1. hydroxylated monoclinic HfO₂(1̄11) with 2.3 terminal and 2.3 bridging OH/nm², reaction O-H* + Cu(dmap)2 → O-Cu(dmap)* + Hdmap (first ligand exchange; dmap = 1-dimethylamino-2-propoxo), 1.31 nm² cell: r2SCAN+rVV10 Bader net atomic charge on the reacting H atom, transition state 0.62 e, Bader net atomic charge on the reacting Cu atom, transition state 1.12 e, Bader net atomic charge on the reacting N atom, transition state -1.04 e
2. bare rutile TiO2(110), etch step *OH + *OH → *O + H2O(g) (H2O forming from OH and a neighbouring OH; once the site has reacted with 2 HCl), 1.15 nm² cell: r2SCAN+rVV10 (remark: sensitive to the slab's thickness) QTAIM charge of the reacting H atom in the transition state 0.63 e